{"compound": "Cs2LiYI6 (cesium lithium yttrium iodide)", "space_group": "Fm-3m", "method": "N12", "calculated band gap E_g [eV]": 3.00}
{"compound": "Ge4S7O", "space_group": "P1", "method": "DFT-PBEsol", "calculated band gap E_g [eV]": 1.77}
{"compound": "La3NOSe2", "space_group": "C2/m", "method": "DD-RSH-CAM", "calculated band gap E_g [eV]": 2.99}
{"compound": "CsIrTe2 (cesium iridium telluride)", "space_group": "R-3m", "system": "+2.25% uniaxial strain along [0001], other dimensions held", "method": "DD-r²SCANH", "calculated band gap E_g [eV]": 1.59}
{"compound": "Sc2AsS", "space_group": "P6_3/mmc", "method": "MN15-L", "calculated band gap E_g [eV]": 0.00}
{"compound": "MgBeO2 (magnesium beryllium oxide)", "space_group": "Pmc2_1", "method": "CAM-B3LYP", "calculated band gap E_g [eV]": 9.70}
{"compound": "Hf2PbSiO8", "space_group": "Cmm2", "method": "r²SCAN50", "calculated band gap E_g [eV]": 6.30}
{"compound": "GeSi3", "space_group": "Pmma", "system": "+2% uniaxial strain along [100]", "method": "CAM-B3LYP", "calculated band gap E_g [eV]": 3.53}
{"compound": "PbSnSSe", "space_group": "P2/m", "system": "+1.6% biaxial strain in the (010) plane", "method": "SOGGA", "calculated band gap E_g [eV]": 0.00}
{"compound": "CsAcSe2 (cesium actinium selenide)", "space_group": "P6_3/mmc", "method": "DD-r²SCANH", "calculated band gap E_g [eV]": 4.09}
{"compound": "Cd2Pb3S3Se2", "space_group": "Imm2", "system": "on the lattice of Cd2Hg3S3Se2", "method": "GW (G0W0@r²SCAN)", "calculated band gap E_g [eV]": 0.88}
{"compound": "Zn4Si (zinc silicide)", "space_group": "Im-3m", "system": "on the lattice of Au4Si", "method": "DFT-r2SCAN", "calculated band gap E_g [eV]": 0.00}
{"compound": "Sr4ZnCdBi4", "space_group": "Cm", "method": "SOGGA11", "calculated band gap E_g [eV]": 0.18}
{"compound": "SnGeO4", "space_group": "I-4m2", "system": "-2.4% biaxial strain in the (001) plane, other dimensions held", "method": "GW (G0W0@r²SCAN)", "calculated band gap E_g [eV]": 4.10}
{"compound": "Sc4La3BiO12", "space_group": "P1", "system": "+1% biaxial strain in the (001) plane", "method": "DFT-r2SCAN", "calculated band gap E_g [eV]": 3.91}
{"compound": "Zn2P (zinc phosphide)", "space_group": "C2/m", "method": "optB86b-vdW", "calculated band gap E_g [eV]": 0.00}